First-principles data

r2SCAN meta-GGA predicts that monoclinic GaPt₆La₂ (C2/m, monoclinic) has a shear modulus μ of 48.5 GPa, a Young's modulus of 132 GPa, a Poisson coefficient of 0.36, a ρ_calc of 14.6 g/cc, a bulk modulus B of 154 GPa and an A^U of 0.50.
r2SCAN meta-GGA gives orthorhombic Ti₃C₂ (Fddd, orthorhombic) a shear modulus μ of 133 GPa, a Young's modulus of 322 GPa, a Poisson coefficient of 0.21, a ρ_calc of 4.59 g/cc, a bulk modulus B of 183 GPa and an A^U of 0.04.